The band of the bend of OH bonded to Al (mixed with the Al-O stretch of OH bonded to Al; the higher in wavenumber of 2 such; one mode per cell) at the reacting site after the step O-H* + MoO2Cl2 → O-MoO2Cl* + HCl on AlN(10-10) fully covered with Al–OH and N–H groups (one adsorbate per top-layer Al or N) (0.9 nm² per periodic cell) was studied in PBEsol (remark: the product may have lower forms), where its harmonic wavenumber equals 793 cm-1.
Within HSE06 on r²SCAN geometries, Bi-doped diamond (Fd-3m) with [Bi] = 2.8×10²¹ cm⁻³ (1.56 at.% on C sites) (regularly spaced neutral dopants, constrained to the pristine r2SCAN cell, no SO coupling) (remark: not checked against measurements) is found to have a shift of the valence band edge on doping (aligned at the host's cores) of 0.301 eV, a spectral weight kept by the valence band edge of 75 %, a share of the valence band edge on Bi of 10 %, a shift of the conduction band edge on doping (aligned at the host's cores) of -0.293 eV, a spectral weight kept by the conduction band edge of 84 % and a share of the conduction band edge on Bi of 14 %.
Within TASK on r²SCAN geometries, the F-43m phase of ZnSe with As-for-Se substitution at 6.25% of the Se positions (doping level 1.4×10²¹ cm⁻³) (regularly spaced neutral dopants, constrained to the pristine r2SCAN cell, no SO coupling) (remark: the same calculation in HSE06 missed its lab check) is found to have a rise of the absorption edge (undoped host with as many holes in rigid bands) of 0.425 eV, an optical effective mass (undoped host with as many holes in rigid bands) of 0.716 m_e and a unscreened plasma energy (undoped host with as many holes in rigid bands) of 1.63 eV.
Within r²SCAN+rVV10//rev-vdW-DF2, OH adlayer on the Al-terminated NiAl (100) facet (slab cell with a surface area of 1.0 nm²) (remark: not checked against measurements; the surface itself rearranges) is found to have a mean formation energy per adsorbate (13.1 per nm², against H2O(g) and H2(g)) of -1.84 eV and a mean formation energy per adsorbate (17.1 per nm², against H2O(g) and H2(g)) of -1.49 eV.
An ordered monolayer of the carboxylic acid C9H18O2 (R-COOH → RCOO* + ½ H2, R = octyl) on (110) face of bare niobium (3.72 × 10¹⁴ molecules/cm², 2 per cell) was studied in BEEF-vdW on rev-vdW-DF2 geometries (remark: this kind of calculation missed its lab check; such changes were mostly too negative; a carboxylate has bent over, and binds through its carbon too), where its change in work function on coating equals -0.89 eV.
An O atom (bonded to 1 In, 1 Ga and 1 Zn at 1.83 to 2.10 Å) in amorphous multicomponent oxide with In, Ga and Zn cations in a mole ratio of 2:1:2 (non-defective cell, melt-quench realization 7) was studied in HSE06 on r²SCAN geometries (remark: such values missed their lab check; a learned potential made the glass), where its quadrupole coupling C_Q of ¹⁷O equals 5.69 MHz.
a Si vacancy near the interface of nitrided SiO2 on Si(110) (2.7 Å from interface 1 into the Si, bonded to 4 Si atoms) was studied in HSE06 (remark: one site in one model; one charge is only metastable; a nearby site is lower; a lower state of another sort isn't counted; this method missed its lab check), where its vertical level above valence band of Si (charge -1 to -2) equals 1.37 eV, its relaxation energy after the vertical transition (charge -1 to -2) equals 0.22 eV, its vertical level above valence band of Si (charge -2 to -1) equals 0.93 eV, its relaxation energy after the vertical transition (charge -2 to -1) equals 0.22 eV and its mass-weighted displacement ΔQ between the charge states (-1/-2) equals 3.1 amu^½ Å.
Within r²SCAN+rVV10, S-doped 2H-MoSe2 (P63/mmc) with 2.08% of Se sites substituted (6.7×10²⁰ cm⁻³) (bulk layered solid, periodic dopant array in the neutral charge state, lattice constrained to that of the undoped solid (r2SCAN+rVV10)) (remark: not checked against measurements) is found to have a mean linear lattice strain if the cell were freed of -0.079 %, a lattice strain along c if the cell were freed of -0.057 %, a lattice strain perpendicular to c if the cell were freed of -0.090 %, a linear lattice strain per dopant density of -1.17 Å³ and a calculated change in the band gap from the dopants' lattice strain alone of -0.001 eV.